Calculated properties

Ca$_2$Zn$_2$Ge (C2/m) by r2SCAN meta-GGA → mean Bader basin volume (Ca) 15.3 Å³, mean Bader basin volume (Zn) 26.3 Å³, mean Bader basin volume (Ge) 29.6 Å³
MgRuAs (P$\bar{6}$2m) by r2SCAN meta-GGA → reflectance (450 nm) 45 %, reflectance (550 nm) 48 %, reflectance (633 nm) 50 %, reflectance (650 nm) 49 %
V-phase Nb$_4$Ni$_4$Si$_7$ by r2SCAN meta-GGA → colour CIELAB (L*) 76, colour CIELAB (a*) 0.00, colour CIELAB (b*) 9, colour CIELAB (C*) 9
TaNb$_6$Rh (Amm2) by r2SCAN meta-GGA → formation energy -0.18 eV per atom
Pd$_3$BiAs (Immm) by r2SCAN meta-GGA → plasma frequency 4.28 eV, rms Fermi velocity 5.31 ×10⁵ m/s, resistivity times mean free path 15.2 ×10⁻¹⁶ Ω m², lowest plasma frequency 4.00 eV, highest plasma frequency 4.69 eV, resistivity times mean free path along best axis 13.0 ×10⁻¹⁶ Ω m²
chlorine trifluoride (Pnma) by r²SCAN+rVV10 → formation energy -0.73 eV per atom
VFeNiRu (Pmmm) by r2SCAN meta-GGA → absorption of a small sphere in water (400 to 700 nm) 7.7 μm²/μm³, absorption of a small sphere in water (700 to 1350 nm) 3.0 μm²/μm³
Cu4Au4Zn3 (Immm) by r2SCAN meta-GGA → states at the Fermi level 0.27 per eV per atom
La$_2$NiIr$_4$Ga$_3$ (P$\bar{4}$m2) by r2SCAN meta-GGA → site moments (Ni) 0.74 μB
SrMnSi$_4$O$_{10}$ (P4/ncc) by r²SCAN+U → quadrupole coupling size (Mn) 149 MHz, highest NQR line (Mn) 44.6 MHz, field gradient Vzz (Si) -3.21 ×10²¹ V/m², field gradient's asymmetry (Si) 0.28
Rb$_2$NpI$_2$Cl$_4$ (C2/m) by r²SCAN+rVV10 → hole mass (at 21° from the normal to the ab plane) 1.5 m_e, hole mass (along b) 5.7 m_e
CeSeCl (P21/c) by r²SCAN+rVV10 shifted to the HSE06 gap → refractive index at 589 nm (perpendicular to the bc plane) 2.06, refractive index at 589 nm (along c) 2.19, refractive index at 589 nm (along b) 2.20